Computed values

Q: What does PET-OMat-S (machine-learned potential) give for LiInS2 (P3m1, No. 156)?
A: The bulk modulus K is 46 GPa.

Q: What does DFT-PBEsol give for Nb8Tl (Fmmm, No. 69)?
A: The bulk modulus K is 176 GPa.

Q: What does MACE-MPA-0 (machine-learned potential) give for Ni5As (Cmmm, No. 65)?
A: The bulk modulus K is 199 GPa.

Q: What does SevenNet-0 (machine-learned potential) give for ordered MgSb0.5As1.5 (C2, No. 5)?
A: The bulk modulus K is 32 GPa.